Computed values

Crystal  Space group  Case  Method  Remark  Result
calcium azide  No. 70  temperature: 300, grain: 50, mass of: Ca, mass: 87.6  Boltzmann equation in r2SCAN, with Ca's mass set to 87.6  -  mean lattice thermal conductivity at 300 K by the Boltzmann equation in r2SCAN, with one element's mass changed 2.16 W/(m K); lattice thermal conductivity in its best direction at 300 K by the Boltzmann equation in r2SCAN, with one element's mass changed 2.53 W/(m K); lattice thermal conductivity in its worst direction at 300 K by the Boltzmann equation in r2SCAN, with one element's mass changed 1.63 W/(m K); ratio of the best direction's lattice thermal conductivity to the worst's at 300 K by the Boltzmann equation in r2SCAN, with one element's mass changed 1.55; mean lattice thermal conductivity with one isotope of each element at 300 K by the Boltzmann equation in r2SCAN, with one element's mass changed 2.16 W/(m K); mean width of the phonons, as a share of their frequency, at 300 K by the Boltzmann equation in r2SCAN, with one element's mass changed 5.20 %
BeGeAs₂  No. 122  temperature: 300, mass of: Be, mass: 112.4  Boltzmann equation in r2SCAN+rVV10, with Be's mass set to 112.4  -  mean lattice thermal conductivity at 300 K by the Boltzmann equation in r2SCAN, with one element's mass changed 28.92 W/(m K); lattice thermal conductivity in its best direction at 300 K by the Boltzmann equation in r2SCAN, with one element's mass changed 29.35 W/(m K); lattice thermal conductivity in its worst direction at 300 K by the Boltzmann equation in r2SCAN, with one element's mass changed 28.07 W/(m K); ratio of the best direction's lattice thermal conductivity to the worst's at 300 K by the Boltzmann equation in r2SCAN, with one element's mass changed 1.05; mean lattice thermal conductivity with one isotope of each element at 300 K by the Boltzmann equation in r2SCAN, with one element's mass changed 29.32 W/(m K); mean width of the phonons, as a share of their frequency, at 300 K by the Boltzmann equation in r2SCAN, with one element's mass changed 0.51 %
SrSi₆N₈  No. 44  temperature: 300, mass of: Sr, mass: 226.0  Boltzmann equation in r2SCAN, with Sr's mass set to 226  -  mean lattice thermal conductivity at 300 K by the Boltzmann equation in r2SCAN, with one element's mass changed 14.28 W/(m K); mean lattice thermal conductivity with one isotope of each element at 300 K by the Boltzmann equation in r2SCAN, with one element's mass changed 14.60 W/(m K); mean width of the phonons, as a share of their frequency, at 300 K by the Boltzmann equation in r2SCAN, with one element's mass changed 0.67 %; share of the lattice thermal conductivity that is tunnelling between modes at 300 K by the Boltzmann equation in r2SCAN, with one element's mass changed 2.46 %; share of the heat-carrying phonons' scattering that is by four-phonon collisions at 300 K by the Boltzmann equation in r2SCAN, with one element's mass changed 9.2 %; free path beyond which half of the heat is carried at 300 K by the Boltzmann equation in r2SCAN, with one element's mass changed 20.9 nm
Mg₂PbSiP₄  No. 82  temperature: 300, mass of: Pb, mass: 118.7  Boltzmann equation in r2SCAN, with Pb's mass set to 118.7  -  mean lattice thermal conductivity at 300 K by the Boltzmann equation in r2SCAN, with one element's mass changed 13.87 W/(m K); lattice thermal conductivity in its best direction at 300 K by the Boltzmann equation in r2SCAN, with one element's mass changed 14.10 W/(m K); lattice thermal conductivity in its worst direction at 300 K by the Boltzmann equation in r2SCAN, with one element's mass changed 13.40 W/(m K); ratio of the best direction's lattice thermal conductivity to the worst's at 300 K by the Boltzmann equation in r2SCAN, with one element's mass changed 1.05; mean lattice thermal conductivity with one isotope of each element at 300 K by the Boltzmann equation in r2SCAN, with one element's mass changed 14.05 W/(m K); mean width of the phonons, as a share of their frequency, at 300 K by the Boltzmann equation in r2SCAN, with one element's mass changed 0.68 %
Sr₄Hf₃TiO₁₂  No. 2  temperature: 300, grain: 20, mass of: Ti, mass: 178.5  Boltzmann equation in r2SCAN, with Ti's mass set to 178.5  -  mean lattice thermal conductivity at 300 K by the Boltzmann equation in r2SCAN, with one element's mass changed 2.74 W/(m K); lattice thermal conductivity in its best direction at 300 K by the Boltzmann equation in r2SCAN, with one element's mass changed 2.85 W/(m K); lattice thermal conductivity in its worst direction at 300 K by the Boltzmann equation in r2SCAN, with one element's mass changed 2.59 W/(m K); ratio of the best direction's lattice thermal conductivity to the worst's at 300 K by the Boltzmann equation in r2SCAN, with one element's mass changed 1.10; mean lattice thermal conductivity with one isotope of each element at 300 K by the Boltzmann equation in r2SCAN, with one element's mass changed 2.75 W/(m K); mean width of the phonons, as a share of their frequency, at 300 K by the Boltzmann equation in r2SCAN, with one element's mass changed 3.74 %
Mg₂CdSe₃  No. 9  temperature: 300, mass of: Cd, mass: 50.0  Boltzmann equation in r2SCAN+rVV10, with Cd's mass set to 50  -  mean lattice thermal conductivity at 300 K by the Boltzmann equation in r2SCAN, with one element's mass changed 9.58 W/(m K); lattice thermal conductivity in its best direction at 300 K by the Boltzmann equation in r2SCAN, with one element's mass changed 10.21 W/(m K); lattice thermal conductivity in its worst direction at 300 K by the Boltzmann equation in r2SCAN, with one element's mass changed 9.25 W/(m K); ratio of the best direction's lattice thermal conductivity to the worst's at 300 K by the Boltzmann equation in r2SCAN, with one element's mass changed 1.10; mean lattice thermal conductivity with one isotope of each element at 300 K by the Boltzmann equation in r2SCAN, with one element's mass changed 9.85 W/(m K); mean width of the phonons, as a share of their frequency, at 300 K by the Boltzmann equation in r2SCAN, with one element's mass changed 1.03 %
Lu₂O₂(O₂)  No. 12  temperature: 300, mass of: Lu, mass: 87.6  Boltzmann equation in r2SCAN, with Lu's mass set to 87.6  -  mean lattice thermal conductivity at 300 K by the Boltzmann equation in r2SCAN, with one element's mass changed 22.36 W/(m K); lattice thermal conductivity in its best direction at 300 K by the Boltzmann equation in r2SCAN, with one element's mass changed 24.33 W/(m K); lattice thermal conductivity in its worst direction at 300 K by the Boltzmann equation in r2SCAN, with one element's mass changed 19.59 W/(m K); ratio of the best direction's lattice thermal conductivity to the worst's at 300 K by the Boltzmann equation in r2SCAN, with one element's mass changed 1.24; mean lattice thermal conductivity with one isotope of each element at 300 K by the Boltzmann equation in r2SCAN, with one element's mass changed 22.38 W/(m K); mean width of the phonons, as a share of their frequency, at 300 K by the Boltzmann equation in r2SCAN, with one element's mass changed 0.94 %
Tm2SnTe  R-3m  temperature: 300, mass of: Tm, mass: 123.2  Boltzmann equation in r2SCAN+rVV10, with Tm's mass set to 123.2  without scattering by electrons; metallic, and in good metals electrons carry most of the heat; the lattice part leaves out scattering by electrons, so may be too high  mean lattice thermal conductivity at 300 K by the Boltzmann equation in r2SCAN, with one element's mass changed 12.59 W/(m K); lattice thermal conductivity in its best direction at 300 K by the Boltzmann equation in r2SCAN, with one element's mass changed 12.69 W/(m K); lattice thermal conductivity in its worst direction at 300 K by the Boltzmann equation in r2SCAN, with one element's mass changed 12.54 W/(m K); ratio of the best direction's lattice thermal conductivity to the worst's at 300 K by the Boltzmann equation in r2SCAN, with one element's mass changed 1.01; mean lattice thermal conductivity with one isotope of each element at 300 K by the Boltzmann equation in r2SCAN, with one element's mass changed 12.93 W/(m K); lattice thermal conductivity along a at 300 K by the Boltzmann equation in r2SCAN, with one element's mass changed 12.54 W/(m K)